Computed values

According to r2SCAN, MnCo5Ga4 (space group P4/mmm) has a bulk modulus B_0 of 177 GPa.
As measured, K2O (Fm-3m) has a cohesive energy of 189.2 kcal/mol (atomization energy per formula unit). At the diffusion Monte Carlo on cohesion (with LDA's fixed nodes) level, antifluorite dipotassium oxide (space group #225) shows an atomisation energy per atom calculated with diffusion QMC of 2.63 eV atom⁻¹.
At the r2SCAN level, the K₂NiH₅(112) surface (space group #123) (ISPIN = 1) shows an E_surf of 0.26 J m-2.
At the r2SCAN level, ZrTi₂Bi (space group #131) shows a calculated VBM–CBM gap of 0.00 eV.
According to r2SCAN, ScHfSi₂ (space group #38) has a volume of 17.4 A^3/atom.
At the r2SCAN level, gamma-Co₂Zn₁₁ shows a net magnetization of 0.11 μB per atom.
According to HSE06, BaVN2 (space group Cmce) has a calculated VBM–CBM gap of 1.19 eV.
At the r2SCAN+rVV10 level, the MnAl₂Te₄(001) surface (space group #121) shows an E_vac − E_VBM of 5.11 eV.
At the r2SCAN level, the Mn₁₂Ge₅(202̄5) surface (space group #155) shows an E_surf of 1.35 J m-2.
According to r2SCAN, the MnOs₃(0001) surface (space group #194) has an E_surf of 2.67 J m-2.
According to r2SCAN, cristobalite-like boron phosphate has a modulus of elasticity in shear of 66 GPa and a Young's modulus of elasticity of 148 GPa.
At the r2SCAN level, Ba₂MgC₆O₆N₆ (space group #148) shows a net magnetization of 0.00 μB per atom.